Simulation summary

nickel (Ni) (Fm-3m), freestanding 1.4 nm (111) film, number of atomic layers: 7, T: 300 K, transport axis: [1-21]; r2SCAN on rescaled PBEsol geometries (remark: not checked against measurements); ballistic conductance per width 25.4 G₀/nm; ballistic conductance per cross-sectional area 1.40 ×10¹⁵ S/m²; ratio to the bulk's ballistic conductance per area 0.833; ratio to the bulk's conductivity (at the same constant relaxation time) 0.920; share of the ballistic conductance in the majority spin channel 38 %
rhodium aluminide (RhAl) (Pm-3m), freestanding 5.05 nm (110) film, number of atomic layers: 24, T: 300 K, transport axis: [1-10]; PBEsol + non-self-consistent spin-orbit coupling on rescaled r2SCAN geometries (remark: not checked against measurements); ballistic conductance per width 24.4 G₀/nm; ballistic conductance per cross-sectional area 0.374 ×10¹⁵ S/m²; ratio to the bulk's ballistic conductance per area 0.888; ratio to the bulk's conductivity (at the same constant relaxation time) 0.745
tantalum mononitride (TaN) (Fm-3m), freestanding 0.47 nm (110) film, number of atomic layers: 3, T: 300 K, transport axis: [1-10]; PBEsol on rescaled r2SCAN geometries (remark: not checked against measurements; functionals differ widely on its moments); ballistic conductance per width (Fermi level shifted by -0.2 eV) 8.07 G₀/nm; ballistic conductance per width (Fermi level shifted by -0.1 eV) 8.05 G₀/nm; ballistic conductance per width (Fermi level shifted by +0.1 eV) 6.96 G₀/nm; ballistic conductance per width (Fermi level shifted by +0.2 eV) 6.35 G₀/nm
Pt-Al compound Pt2Al3 (P-3m1), freestanding 0.21 nm (01-12) film, number of atomic layers: 3, T: 300 K, transport axis: [01-1-1]; PBEsol on rescaled r2SCAN geometries (remark: not checked against measurements); ballistic conductance per width (Fermi level shifted by -0.2 eV) 0.494 G₀/nm; ballistic conductance per width (Fermi level shifted by -0.1 eV) 0.585 G₀/nm; ballistic conductance per width (Fermi level shifted by +0.1 eV) 1.03 G₀/nm; ballistic conductance per width (Fermi level shifted by +0.2 eV) 1.41 G₀/nm
tantalum phosphide (TaP) (I4_1md), freestanding 1.14 nm (001) film, 8-atomic-layer asymmetric slab, ordered Cl adsorption on the Ta-terminated top side at 9 × 10¹⁴ atoms/cm², 300 K, conduction along the high-conductance in-plane <100> axis; PBEsol on rescaled r2SCAN geometries (remark: not checked against measurements); ballistic conductance per width (Fermi level shifted by -0.2 eV) 8.90 G₀/nm; ballistic conductance per width (Fermi level shifted by -0.1 eV) 8.33 G₀/nm; ballistic conductance per width (Fermi level shifted by +0.1 eV) 6.19 G₀/nm; ballistic conductance per width (Fermi level shifted by +0.2 eV) 4.58 G₀/nm
scandium trialuminide (Al3Sc) (Pm-3m), freestanding 3.07 nm (111) film, 13-atomic-layer slab, ordered F adsorption on the top side at a coverage of 3.5 × 10¹⁴ atoms/cm², conduction along [10-1] at 300 K; RPBE on rescaled r2SCAN geometries (remark: not checked against measurements); ballistic conductance per width (Fermi level shifted by -0.2 eV) 15.0 G₀/nm; ballistic conductance per width (Fermi level shifted by -0.1 eV) 14.1 G₀/nm; ballistic conductance per width (Fermi level shifted by +0.1 eV) 14.5 G₀/nm; ballistic conductance per width (Fermi level shifted by +0.2 eV) 14.1 G₀/nm
titanium monosilicide (TiSi) (Pnma), freestanding 2.93 nm (100) film, 36 atomic layers thick, terminated on each side by Ti 0.86 Å above the next Si plane before relaxation, current in the [001] direction at 300 K; RPBE on rescaled r2SCAN geometries (remark: not checked against measurements); ballistic conductance per width (Fermi level shifted by -0.2 eV) 10.1 G₀/nm; ballistic conductance per width (Fermi level shifted by -0.1 eV) 7.43 G₀/nm; ballistic conductance per width (Fermi level shifted by +0.1 eV) 10.1 G₀/nm; ballistic conductance per width (Fermi level shifted by +0.2 eV) 11.9 G₀/nm
Os-Al compound Os2Al3 (I4/mmm), freestanding 1.27 nm (101) film, [010] transport at 300 K, 21-atomic-layer slab with two Al-terminated surfaces, each cleaved 0.59 Å above the underlying Al layer; r²SCAN (remark: not checked against measurements; magnetic here, unlike the bulk, perhaps spuriously; functionals differ widely on its moments); ballistic conductance per width (Fermi level shifted by -0.2 eV) 7.64 G₀/nm; ballistic conductance per width (Fermi level shifted by -0.1 eV) 7.07 G₀/nm; ballistic conductance per width (Fermi level shifted by +0.1 eV) 7.50 G₀/nm; ballistic conductance per width (Fermi level shifted by +0.2 eV) 7.70 G₀/nm